Calculated properties

* amorphous indium gallium zinc oxide with an atomic ratio of In:Ga:Zn = 5:1:6, O atom (bonded to 1 In, 1 Ga and 1 Zn; 3.06 Å from the defect) at interstitial H (charge -1; as H on metal; nearest metals In at 1.8 Å, In at 1.9 Å, In at 2.8 Å, Ga at 3.1 Å and In at 3.5 Å): LAK on r2SCAN geometries (remark: such values missed their lab check; a learned potential made the glass; usually not the lowest form at this charge; includes a lasting rearrangement of the glass) C_Q (e²qQ/h) of ¹⁷O 5.46 MHz
* monoclinic HfO2 [P21/c, monoclinic], substitutional carbon impurity at the oxygen site neighboring a substitutional lanthanum impurity at the hafnium site, charge 0, spin 1/2, on the O site with 4 Hf at a mean 2.20 Å, about C1 symmetry, nucleus: O with 1 C at 1.40 Å and 3 Hf at 2.21 to 2.38 Å, 1.4 Å from the atom with the most spin: hybrid DFT (HSE06) ¹⁷O hyperfine coupling (A_xx + A_yy + A_zz)/3 -22.8 MHz, anisotropic part b of the ¹⁷O hyperfine interaction (A∥ = a_iso + 2b) -32.6 MHz, ¹⁷O quadrupolar coupling constant C_Q -7.17 MHz, electric field gradient asymmetry parameter 0.10, net unpaired spin inside the atomic Voronoi polyhedron 0.183 electrons, s-orbital spin population in the atom's PAW sphere 0.004 electrons
* GaN, substitutional manganese impurity at the gallium site neighboring a vacant gallium site, charge +2, spin 5/2, about Cs symmetry, nucleus: Mn with 4 N at 1.68 to 1.87 Å, part of the defect and with the most spin: DD-PBE0 on HSE06 geometries (remark: transition-metal guests' couplings missed their lab check; a state with opposed spins is lower; the ground state is unsure; the orbital term is left out, and may be large) A_iso(⁵⁵Mn) -33.3 MHz, ⁵⁵Mn dipolar HFC constant (A∥ − A_iso)/2 -14.3 MHz
* α-cristobalite SiO2(101) with 4.9 × 10¹⁴ OCH3 cm⁻², etch step (*O)3Si(OCH3) + HCl(g) → (*O)3SiCl + CH3OH(g) (HCl replacing OCH3), cell area 1.63 nm²: transition-state theory on HSE06-D3(BJ)//r2SCAN+rVV10 (remark: r2SCAN+rVV10 missed its lab check on barriers) log10 of the rate of passage through the TS in s⁻¹ per free site from the gas-phase reactant at 1 Torr and 25 °C -17.1, log10 of the rate of passage through the TS in s⁻¹ per free site from the gas-phase reactant at 1 Torr and 250 °C -8.9, log10 of the rate of passage through the TS in s⁻¹ per free site from the gas-phase reactant at 1 Torr and 600 °C -4.4, log10 of the forward rate constant (s⁻¹) at 25 °C, starting from the adsorbed reactant -12.4, log10 of the forward rate constant (s⁻¹) at 250 °C, starting from the adsorbed reactant -2.1, log10 of the forward rate constant (s⁻¹) at 600 °C, starting from the adsorbed reactant 3.4
* β-PbF2 (111) surface, reaction Pb* + 2 F* + 2 SiH4(g) → Pb vacancy + PbH2(g) + 2 SiH3F(g) at a top Pb atom (originally bonded to 7 F), 1.35 nm² supercell: RPBE//r2SCAN+rVV10 (remark: r2SCAN+rVV10 missed its lab check on which materials etch; may include a rearrangement of the surface; the vacancy's form may be peculiar to r2SCAN+rVV10) overall ΔE per removed atom 3.08 eV
* cubic Y2O3 [Ia-3, cubic], substitutional fluorine impurity at the oxygen site, overall spin moment 1 μB when the defect charge is 0, 0 μB when it is -1, metastable arrangement when it is 0: HISS (remark: it has rearranged away from the named sites; the host also self-traps holes; such values missed their lab check) spectral width of the emission at T = 0 K (h⁺ capture, initial q = -1) 0.49 eV
* Ti in place of one Ru atom 0.3 Å below the Ru(10-11) surface: r2SCAN+rVV10 on rescaled rev-vdW-DF2 geometries (remark: the same calculation in rev-vdW-DF2 missed its lab check on pure metals) E_sub (Ti replacing Ru, solid Ti and Ru as references) -1.38 eV, E_seg (vs. equivalent site 4.4 Å deep, negative when this site is preferred) -0.22 eV
* non-crystalline In-Ga oxide of metal composition In:Ga = 1:2, O atom (bonded to 1 In and 2 Ga at 1.80 to 2.05 Å), defect-free, melt-quenched sample 8: LAK on r2SCAN geometries (remark: such values missed their lab check; a learned potential made the glass) C_Q (e²qQ/h) of ¹⁷O 5.10 MHz